First-principles data

monoclinic TiW₂O₆ (space group No. 14); r²SCAN+U; energy of formation -2.4 eV/atom
cubic CsTlCrGeBr₆ (space group No. 216); r²SCAN+rVV10; energy of formation -1.1 eV/atom
Rb2Se2O7 (space group P1); r²SCAN; energy of formation -1.2 eV/atom
trigonal K₃Mg₃Co₅Te₄O₂₄ (space group No. 149), nonmagnetic calculation; r²SCAN+rVV10; energy of formation -1.6 eV/atom
AgCo2InTe6 (space group P21/c); r²SCAN+rVV10; energy of formation -0.2 eV/atom
monoclinic IrWO₅ (space group No. 14); r²SCAN+rVV10; energy of formation -1.7 eV/atom
tetragonal CaCuMgVSe₄ (space group No. 129); r²SCAN; energy of formation -1.1 eV/atom
monoclinic V₂MoO₇ (space group No. 14); r²SCAN+U+rVV10; energy of formation -2.2 eV/atom
trigonal Zn₃InBi₃ (space group No. 143); r²SCAN+rVV10; energy of formation 0.0 eV/atom
Ir2SiO6 (space group P21); r²SCAN; energy of formation -1.6 eV/atom
MgCoAlGeO6 (space group R-3); r²SCAN; energy of formation -2.3 eV/atom
trigonal AlSiTe₃ (space group No. 162); r²SCAN; energy of formation -0.3 eV/atom
orthorhombic DyVO₄ (dysprosium orthovanadate) (space group No. 60); r²SCAN; energy of formation -3.3 eV/atom
orthorhombic Al₃B₂ (space group No. 65); r²SCAN; energy of formation 0.2 eV/atom
triclinic Ge₃MoO₉ (space group No. 1); r²SCAN; energy of formation -1.8 eV/atom
trigonal CoBTe₃ (space group No. 147); r²SCAN+rVV10; energy of formation 0.1 eV/atom